DFT results

| Crystal | Space group | Theory | Formation energy from the elements [eV/atom] | experimental value |
|---|---|---|---|---|
| Li2BaSiS4 | I-42m | r2SCAN0 | -1.7 | - |
| baria | Cmcm, orthorhombic | DFT (r2SCAN) | -2.6 | BaO (Fm-3m): formation enthalpy = -2.868 eV/atom |
| AlB2-type zirconium boride | - | DFT (r2SCAN) | -1.1 | formation enthalpy = -73.8 kcal/mol (298 K) |
| AlGaSb2 | R3m, rhombohedral | DFT (r2SCAN) | -0.2 | - |
| GaAs3O6 | P-62c, hexagonal | hybrid DFT (HSE06) | -1.3 | - |
| ZnLuAsO | P4/nmm, tetragonal | hybrid DFT (HSE06) | -1.9 | - |
| Ti9C8As2 | P-3m1, trigonal | DFT (PBEsol) | -0.9 | - |
| W3Ni2SrBa6O18 | P-3m1, trigonal | DFT (r2SCAN) | -2.7 | - |
| K2SeS4 | P21212 | rev-vdW-DF2 | -0.6 | - |
| RbKNaBiTe3 | P213 | r2SCAN+rVV10 | -0.9 | - |
| sodium cuprate(III) | Pnnm, orthorhombic | r2SCAN+U | -1.1 | - |
| GeSeS | C2/c, monoclinic | r2SCAN+D4 | -0.3 | - |
| Al2Pd6Y3 | Im-3m, cubic | DFT (r2SCAN) | -0.9 | - |
| PbGe51 | R3 | r2SCANh | 0.0 | - |
| Sn9In2Cd11Li18S39 | P1, triclinic | DFT (r2SCAN) | -1.0 | - |
| RbLi2Sc3O6 | P-3m1 | r2SCAN+rVV10 | -3.2 | - |
| Hf4Ge2Si4SbTe | Amm2, orthorhombic | r2SCAN+rVV10 | -0.6 | - |
| Tl2Ba5Fe5S12O48 | P-1, triclinic | r2SCAN+U | -2.0 | - |
| IrPO4 | Cmcm | r2SCAN+rVV10 | -1.6 | - |
| Ga7SiCN7 | R3m, rhombohedral | DFT (r2SCAN) | -0.6 | - |
| Th3Pt3Sb4 | I-43d | DFT (r2SCAN) | -1.3 | - |
| SnAgF6 | P-1, triclinic | r2SCAN+rVV10 | -2.2 | - |
| LaCaGe3 | Fddd, orthorhombic | DFT (r2SCAN) | -0.8 | - |
| Ir6Sr2NaKSi6 | P4mm, tetragonal | r2SCAN+rVV10 | -0.8 | - |